{"formula": "Au1 Cu1 Ge2 La1(100) surface", "sg": "I-4m2", "case": "10.7 Å thick film", "xc": "r²SCAN+rVV10+SOC", "near-Fermi-level density of states (DOS, window half-width ≈ 0.2 eV) [states/eV per atom]": 0.383}
{"formula": "ditungsten boride (W2B)", "sg": "I4/mcm", "case": "lead replacing tungsten (Pb_{W}), dopant: Pb, 25%", "xc": "revTPSS", "near-Fermi-level density of states (DOS, window half-width ≈ 0.4 eV) [states/eV per atom]": 0.468}
{"formula": "Ni1 Ru1 Sn2 Ta2", "sg": "I-42d", "xc": "MACE-MPA-0 (machine-learned potential)", "K0 [GPa]": 184}
{"formula": "Ga11 Ti5", "sg": "P4mm", "xc": "SOGGA", "near-Fermi-level density of states (DOS, window half-width ≈ 0.4 eV) [states/eV per atom]": 0.418}
{"formula": "O5 Ti1 V2(010) surface", "sg": "Cmcm", "case": "9.6 Å thick film", "xc": "DFT-PBEsol", "E_vac − EF [eV]": 4.41}
{"formula": "Ca2 Ir1 Sr1", "sg": "Cmcm", "xc": "PET-MAD-S 1.6 (machine-learned potential)", "formation energy [eV per atom]": -0.27}
{"formula": "Cd5S4Se", "sg": "I-4", "xc": "Stillinger-Weber (force field)", "average volume per atom [A^3/atom]": 25.4}
{"formula": "ordered WMo2Al0.5Ga0.5", "sg": "Pmmm", "xc": "DFT-r2SCAN", "Ga–neighbour distance averaged over the 12 closest atoms [Å]": 2.768}
{"formula": "Ge3 Y1(100) surface", "sg": "Cmcm", "case": "10.0 Å thick film", "xc": "vdW-DF3-opt1", "near-Fermi-level density of states (DOS, window half-width ≈ 0.2 eV) [states/eV per atom]": 0.639}
{"formula": "ordered Ga0.4Al0.6N(110) surface", "sg": "I4/mmm", "case": "8.2 Å thick film", "xc": "DFT-HSE06", "IP [eV]": 5.11}
{"formula": "Cu1 Ni1 Sb2(10-10) surface", "sg": "P-3m1", "case": "10.5 Å thick film", "xc": "DFT-PBEsol", "E_vac − EF [eV]": 4.50}
{"formula": "Ag1 Mg3 Rh1 Y3 Zn1", "sg": "P-6", "xc": "TM", "theoretical band gap Eg [eV]": 0.00}
{"formula": "Hf3Si", "sg": "I4/mmm", "xc": "DFT-HSE06", "near-Fermi-level density of states (DOS, window half-width ≈ 0.4 eV) [states/eV per atom]": 0.510}
{"formula": "ordered NaTaSe0.5S1.5(11-20) surface", "sg": "P3m1", "case": "8.5 Å thick film", "xc": "DFT-PBEsol", "theoretical band gap Eg [eV]": 0.00}
{"formula": "Nb1 O6 Pb2 Zr1", "sg": "R3m", "case": "gallium replacing lead (Ga_{Pb}) (site 1 of 2), sublattice concentration 1/8", "xc": "PBEsol+DMFT", "max. long-lived d moment (PM state) [μ_B]": 0.335, "largest instantaneous d-shell moment m_inst [μ_B]": 1.439}
{"formula": "Ru4Co3Ir5", "sg": "C2", "xc": "TM", "remark": "doubtful: it includes the strain energy of another functional's geometry", "energy of mixing ΔE_mix (reference states: RuCo2 and RuIr2, both in space group Immm) [meV per atom]": -3.805}